First-principles data

| compound | symmetry | method | incompressibility [GPa] |
|---|---|---|---|
| NaTiHfTe4 | Cm | SevenNet-0 (machine-learned potential) | 18 |